Simulation summary

ωB97M-V/SMD//B3LYP-D4 gives the wet-etch step in which aqueous H2F3⁻ breaks the Si-O bond of the SiO2 cluster model Si(OH)F2-OSiH3 (microsolvated by 3 extra waters, 1 mol/L etchant, associative route) (remark: this method missed its lab check) a Gibbs energy of the third intermediate relative to the separated reactants (adduct, 25 °C) of -29.5 kJ/mol, a Gibbs energy of the fourth intermediate relative to the separated reactants (adduct, 25 °C) of -27.4 kJ/mol, a Gibbs energy of the fifth transition state relative to the separated reactants (Si-O breaks and H transfer, 25 °C) of -2.2 kJ/mol and a Gibbs energy of the product complex relative to the separated reactants (25 °C) of -53.0 kJ/mol.
ωB97M-V/SMD//B3LYP-D4 gives the aqueous cleavage of the Sn-O bond of Sn(OH)3-OGa(OH)2(H2O) (a cluster model of an oxide of In, Ga, Zn or Sn, such as IGZO or ITO) by H2O2 (keeping its O-O bond) (3 further explicit waters, etchant at 1 mol/L, a path on which the metal first binds the new group) (remark: this method missed its lab check; includes the metal's uptake of water; the metal may hold too few waters; forms with a further bridge, which can be much lower, were left out) a Gibbs energy of the third intermediate relative to the separated reactants (with the bond whole and a new group other than water on the metal, 25 °C) of -15.5 kJ/mol, a Gibbs energy of the fourth transition state relative to the separated reactants (Sn-O breaks, 25 °C) of -12.6 kJ/mol and a Gibbs energy of the product complex relative to the separated reactants (25 °C) of -17.4 kJ/mol.
PBE0-D3(BJ)/SMD//B3LYP-D4 predicts that the oxidation of In(OH)2(H2O)-AsH2 (cluster representation of InAs) at its In–As bond by the aqueous H2O2/H3O⁺ system (microsolvated by 3 additional waters, 1 M etchant with its components preassociated, oxidation via a stepwise route) (remark: this method missed its lab check; includes the metal's uptake of water; the metal may hold too few waters) has a Gibbs energy of the third intermediate relative to the separated reactants (with the bond whole and a new group other than water on the metal after the oxidant has split, 25 °C) of -319.6 kJ/mol and a Gibbs energy of the product complex relative to the separated reactants (25 °C) of -321.4 kJ/mol.
PBE0-D3(BJ)/SMD//B3LYP-D4 gives the aqueous cleavage of the Si-N bond of Si(NH2)2F-NHSiH3 (a cluster model of silicon nitride) by water (helped by F⁻) (3 further explicit waters, etchant at 1 mol/L, associative path) (remark: this method missed its lab check) a Gibbs energy of the third intermediate relative to the separated reactants (adduct, 25 °C) of 35.7 kJ/mol, a Gibbs energy of the fourth transition state relative to the separated reactants (Si-N breaks, 25 °C) of 41.6 kJ/mol and a Gibbs energy of the product complex relative to the separated reactants (25 °C) of -35.0 kJ/mol.
ωB97M-V/SMD//B3LYP-D4 predicts that hydrolysis of Si(CH3)(NH2)2–NHSiH3 (a cluster mimicking SiCN) at the Si–N bond promoted by H3PO4(aq) (microsolvated by 3 extra waters, 1 mol/L etchant, associative route) (remark: this method missed its lab check) has a Gibbs energy of the third intermediate relative to the separated reactants (adduct, 25 °C) of -21.6 kJ/mol, a Gibbs energy of the fourth transition state relative to the separated reactants (Si-N breaks, 25 °C) of -8.0 kJ/mol and a Gibbs energy of the product complex relative to the separated reactants (25 °C) of -80.8 kJ/mol.
ωB97M-V/C-PCM//B3LYP-D4 gives the aqueous cleavage of the Si-N bond of Si(NH2)3-N(SiH3)2 (a cluster model of silicon nitride) by HF (3 further explicit waters, etchant at 1 mol/L, associative path) (remark: this method missed its lab check) a Gibbs energy of the third intermediate relative to the separated reactants (adduct, 25 °C) of -43.6 kJ/mol, a Gibbs energy of the fourth transition state relative to the separated reactants (2 H transfers, 25 °C) of 30.9 kJ/mol, a Gibbs energy of the fourth intermediate relative to the separated reactants (adduct, 25 °C) of 17.3 kJ/mol and a Gibbs energy of the product complex relative to the separated reactants (25 °C) of -63.4 kJ/mol.
r2SCAN-D4/SMD//B3LYP-D4 predicts that the hydrolytic cleavage by H3O⁺(aq) of the Si–O bond in Si(NH2)3-OSiH3 (a molecular model of SiO_xN_y) (microsolvated by 3 extra waters, 1 mol/L etchant, associative route) (remark: this method missed its lab check) has a Gibbs energy of the third intermediate relative to the separated reactants (adduct, 25 °C) of -114.8 kJ/mol, a Gibbs energy of the fourth transition state relative to the separated reactants (2 H transfers, 25 °C) of -23.8 kJ/mol, a Gibbs energy of the fourth intermediate relative to the separated reactants (adduct, 25 °C) of -17.2 kJ/mol, a Gibbs energy of the fifth transition state relative to the separated reactants (Si-O breaks, 25 °C) of -12.9 kJ/mol and a Gibbs energy of the product complex relative to the separated reactants (25 °C) of -79.0 kJ/mol.
ωB97M-V/SMD//B3LYP-D4 gives the aqueous cleavage of the Si-N bond of Si(NH2)2(OH)-N(SiH3)2 (a cluster model of silicon nitride) by HF with H3O⁺ (3 further explicit waters, etchant at 1 mol/L, its parts already together, associative path) (remark: this method missed its lab check) a Gibbs energy of the third intermediate relative to the separated reactants (adduct, 25 °C) of -102.1 kJ/mol, a Gibbs energy of the fourth intermediate relative to the separated reactants (adduct, 25 °C) of -89.5 kJ/mol, a Gibbs energy of the fifth transition state relative to the separated reactants (2 H transfers, 25 °C) of -58.5 kJ/mol, a Gibbs energy of the fifth intermediate relative to the separated reactants (adduct, 25 °C) of -105.6 kJ/mol, a Gibbs energy of the sixth transition state relative to the separated reactants (Si-N breaks, 25 °C) of -88.8 kJ/mol and a Gibbs energy of the product complex relative to the separated reactants (25 °C) of -142.3 kJ/mol.
ωB97M-V/SMD//B3LYP-D4 gives the aqueous cleavage of the Si-O bond of SiF3-OSi(CH3)3 (a cluster model of a silylated oxide or low-k film) by water (+3 explicit H2O, pure H2O, associative) (remark: this method missed its lab check) a Gibbs energy of the third intermediate relative to the separated reactants (adduct, 25 °C) of 27.5 kJ/mol, a Gibbs energy of the fourth transition state relative to the separated reactants (Si-O breaks, 25 °C) of 41.6 kJ/mol and a Gibbs energy of the product complex relative to the separated reactants (25 °C) of 31.0 kJ/mol.
PBE0-D3(BJ)/SMD//B3LYP-D4 gives the aqueous cleavage of the Si-N bond of Si(NH2)3-NHSiH3 (a cluster model of silicon nitride) by HF with HCl (3 further explicit waters, etchant at 1 mol/L, its parts already together, associative path) (remark: this method missed its lab check) a Gibbs energy of the third intermediate relative to the separated reactants (adduct, 25 °C) of -145.5 kJ/mol, a Gibbs energy of the fourth transition state relative to the separated reactants (H transfer, 25 °C) of -112.8 kJ/mol, a Gibbs energy of the fourth intermediate relative to the separated reactants (adduct, 25 °C) of -114.3 kJ/mol, a Gibbs energy of the fifth transition state relative to the separated reactants (H transfer, 25 °C) of -112.8 kJ/mol, a Gibbs energy of the fifth intermediate relative to the separated reactants (adduct, 25 °C) of -118.5 kJ/mol and a Gibbs energy of the sixth transition state relative to the separated reactants (Si-N breaks, 25 °C) of -91.1 kJ/mol.
r2SCAN-D4/SMD//B3LYP-D4 predicts that Si-N bond breaking by acid hydrolysis (H3O⁺ in water, Si3N4 cluster model Si(NH2)2F-NHSiH3) (1 further explicit water, etchant at 1 mol/L, associative path) (remark: this method missed its lab check; with so few waters the separated reactants lie too high, so the etchant seems too reactive) has a Gibbs energy of the third intermediate relative to the separated reactants (adduct, 25 °C) of -117.1 kJ/mol, a Gibbs energy of the fourth transition state relative to the separated reactants (Si-N breaks, 25 °C) of -100.4 kJ/mol and a Gibbs energy of the product complex relative to the separated reactants (25 °C) of -132.8 kJ/mol.
ωB97M-V/SMD//B3LYP-D4 predicts that the wet-etch step in which aqueous HF2⁻ breaks the Hf-O bond of the HfO2 cluster model Hf(OH)3-OHf(OH)3 (no further explicit waters, etchant at 1 mol/L, a path on which the metal first binds the new group) (remark: this method missed its lab check; a structure keeps a stray imaginary mode; includes the metal's uptake of water; the metal may hold too few waters; with so few waters the separated reactants lie too high, so the etchant seems too reactive; forms with a further bridge, which can be much lower, were left out) has a Gibbs energy of the third intermediate relative to the separated reactants (with the bond whole and a new group other than water on the metal, 25 °C) of -118.0 kJ/mol.
ωB97M-V/SMD//B3LYP-D4 gives the aqueous cleavage of the Si-N bond of Si(NH2)3-NHBH2 (a cluster model of SiBN) by acid hydrolysis with H3O⁺ (3 further explicit waters, etchant at 1 mol/L, associative path) (remark: this method missed its lab check) a Gibbs energy of the third intermediate relative to the separated reactants (adduct, 25 °C) of -103.0 kJ/mol, a Gibbs energy of the fourth transition state relative to the separated reactants (Si-N breaks and 3 H transfers, 25 °C) of 18.7 kJ/mol and a Gibbs energy of the product complex relative to the separated reactants (25 °C) of -123.2 kJ/mol.
PBE0-D3(BJ)/SMD//B3LYP-D4 gives the cleavage of the Si–O bond by NH3 in water for the Si(OSiH3)2(OH)-OSiH3 cluster model of SiO2 (microsolvated by 3 extra waters, 1 mol/L etchant, associative route) (remark: this method missed its lab check) a Gibbs energy of the third intermediate relative to the separated reactants (adduct, 25 °C) of 100.3 kJ/mol, a Gibbs energy of the fourth intermediate relative to the separated reactants (adduct, 25 °C) of 100.8 kJ/mol, a Gibbs energy of the fourth transition state relative to the separated reactants (Si-O breaks, 25 °C) of 101.5 kJ/mol and a Gibbs energy of the product complex relative to the separated reactants (25 °C) of 54.1 kJ/mol.
PBE0-D3(BJ)/SMD//B3LYP-D4 gives the aqueous Si-N bond-breaking etch reaction between two HF molecules and the Si(NH2)3-N(SiH3)2 cluster model of SiN_x (3 extra explicit H2O, [preassociated etchant] = 1 M, associative mechanism) (remark: this method missed its lab check) a Gibbs energy of the third intermediate relative to the separated reactants (adduct, 25 °C) of -92.3 kJ/mol, a Gibbs energy of the fourth transition state relative to the separated reactants (2 H transfers, 25 °C) of -18.8 kJ/mol, a Gibbs energy of the fourth intermediate relative to the separated reactants (adduct, 25 °C) of -26.2 kJ/mol, a Gibbs energy of the fifth transition state relative to the separated reactants (Si-N breaks, 25 °C) of -19.3 kJ/mol and a Gibbs energy of the product complex relative to the separated reactants (25 °C) of -103.1 kJ/mol.
LC-ωPBE-D3(BJ)/SMD//B3LYP-D4 predicts that the aqueous cleavage of the Si-O bond of Si-OH at a corner of the cage Si4O6, whose other corners bear H (a cluster model of SiO2) by F⁻ (3 further explicit waters, etchant at 1 mol/L, associative path) (remark: this method missed its lab check) has a Gibbs energy of the third intermediate relative to the separated reactants (adduct, 25 °C) of 19.8 kJ/mol and a Gibbs energy of the fourth transition state relative to the separated reactants (Si-O breaks, 25 °C) of 28.0 kJ/mol.
r2SCAN-D4/SMD//B3LYP-D4 predicts that the reaction in which H3PO4 cleaves the Nb–N bond of NbO(OH)2-NHNbO(OH)2, a model fragment of an oxidised niobium nitride surface, in an aqueous medium (plus 3 explicit H2O, etchant conc. 1 M, route beginning with attachment of the incoming group to the metal) (remark: this method missed its lab check; includes the metal's uptake of water; the metal may hold too few waters; forms with a further bridge, which can be much lower, were left out) has a Gibbs energy of the third intermediate relative to the separated reactants (with the bond whole and a new group other than water on the metal, 25 °C) of -85.6 kJ/mol, a Gibbs energy of the fourth transition state relative to the separated reactants (Nb-N breaks, 25 °C) of -71.5 kJ/mol and a Gibbs energy of the product complex relative to the separated reactants (25 °C) of -135.7 kJ/mol.
LC-ωPBE-D3(BJ)/SMD//B3LYP-D4 predicts that the aqueous cleavage of the Si-N bond of SiF2-NH in the ring SiF2NH(SiH2NH)2 (a cluster model of silicon nitride) by HF (3 further explicit waters, etchant at 1 mol/L, associative path) (remark: this method missed its lab check) has a Gibbs energy of the third intermediate relative to the separated reactants (adduct, 25 °C) of -6.1 kJ/mol, a Gibbs energy of the fourth transition state relative to the separated reactants (Si-N breaks, 25 °C) of 8.0 kJ/mol and a Gibbs energy of the product complex relative to the separated reactants (25 °C) of -59.7 kJ/mol.
ωB97M-V/C-PCM//B3LYP-D4 predicts that the aqueous cleavage of the Si-N bond of Si(NH2)2F-NHSiH3 (a cluster model of silicon nitride) by water (helped by H3PO4) (3 further explicit waters, etchant at 1 mol/L, associative path) (remark: this method missed its lab check) has a Gibbs energy of the third intermediate relative to the separated reactants (adduct, 25 °C) of -34.4 kJ/mol, a Gibbs energy of the fourth transition state relative to the separated reactants (2 H transfers, 25 °C) of -35.5 kJ/mol, a Gibbs energy of the fourth intermediate relative to the separated reactants (adduct, 25 °C) of -57.3 kJ/mol, a Gibbs energy of the fifth transition state relative to the separated reactants (Si-O breaks, 25 °C) of 7.5 kJ/mol, a Gibbs energy of the fifth intermediate relative to the separated reactants (adduct, 25 °C) of -42.8 kJ/mol and a Gibbs energy of the sixth transition state relative to the separated reactants (Si-O forms, 25 °C) of 0.5 kJ/mol.
PBE0-D3(BJ)/SMD//B3LYP-D4 predicts that hydrolytic cleavage of the silicon–nitrogen bond of the SiCN model compound Si(NH2)3-NHSi(CH3)3 by H2O in an aqueous medium (+3 explicit H2O, pure H2O, associative) (remark: this method missed its lab check) has a Gibbs energy of the third intermediate relative to the separated reactants (adduct, 25 °C) of 4.6 kJ/mol, a Gibbs energy of the fourth transition state relative to the separated reactants (Si-N breaks, 25 °C) of 12.1 kJ/mol and a Gibbs energy of the product complex relative to the separated reactants (25 °C) of -41.0 kJ/mol.
r2SCAN-D4/SMD//B3LYP-D4 predicts that the Si–O bond-breaking reaction of water with SiF3-OSi(OH)3 (a cluster mimicking SiO2) promoted by aqueous ethane-1,2-diamine (microsolvated by 3 extra waters, 1 mol/L etchant, associative route) (remark: this method missed its lab check) has a Gibbs energy of the third intermediate relative to the separated reactants (adduct, 25 °C) of -60.4 kJ/mol, a Gibbs energy of the fourth transition state relative to the separated reactants (Si-O breaks and H transfer, 25 °C) of -28.5 kJ/mol and a Gibbs energy of the product complex relative to the separated reactants (25 °C) of -61.3 kJ/mol.
LC-ωPBE-D3(BJ)/SMD//B3LYP-D4 gives the aqueous cleavage of the Si-O bond of SiF3-OB(OH)3⁻ (a cluster model of borosilicate glass) by acid hydrolysis with H3O⁺ (3 further explicit waters, etchant at 1 mol/L, associative path) (remark: this method missed its lab check) a Gibbs energy of the third intermediate relative to the separated reactants (adduct, 25 °C) of 2.0 kJ/mol, a Gibbs energy of the fourth transition state relative to the separated reactants (Si-O breaks, 25 °C) of 16.3 kJ/mol and a Gibbs energy of the product complex relative to the separated reactants (25 °C) of 1.2 kJ/mol.
ωB97M-V/C-PCM//B3LYP-D4 gives the breaking of the Si-N bond by H2F3⁻(aq) in SiN_x modeled as the cluster SiF3-N(SiH3)2 (microsolvated by 3 extra waters, 1 mol/L etchant, associative route) (remark: this method missed its lab check) a Gibbs energy of the third intermediate relative to the separated reactants (adduct, 25 °C) of -56.6 kJ/mol and a Gibbs energy of the product complex relative to the separated reactants (25 °C) of -64.7 kJ/mol.
PBE0-D3(BJ)/SMD//B3LYP-D4 gives H3PO4-assisted hydrolysis of the Si–N bond in the silicon nitride cluster model Si(NHSiH3)F2-NHSiH3 in aqueous solution (microsolvated by 3 extra waters, 1 mol/L etchant, associative route) (remark: this method missed its lab check) a Gibbs energy of the third intermediate relative to the separated reactants (adduct, 25 °C) of 11.8 kJ/mol, a Gibbs energy of the fourth transition state relative to the separated reactants (Si-O forms, 25 °C) of 35.5 kJ/mol, a Gibbs energy of the fourth intermediate relative to the separated reactants (adduct, 25 °C) of -17.2 kJ/mol, a Gibbs energy of the fifth intermediate relative to the separated reactants (adduct, 25 °C) of -28.8 kJ/mol, a Gibbs energy of the sixth transition state relative to the separated reactants (Si-O breaks and 3 H transfers, 25 °C) of 35.6 kJ/mol and a Gibbs energy of the sixth intermediate relative to the separated reactants (adduct, 25 °C) of 9.8 kJ/mol.